Simulation summary

strontium orthoborate (Sr$_3$(BO$_3$)$_2$) (space group R$\bar{3}$c, #167); diffusion Monte Carlo on cohesion (with LDA's fixed nodes); diffusion Monte Carlo cohesive energy 6.18 eV/atom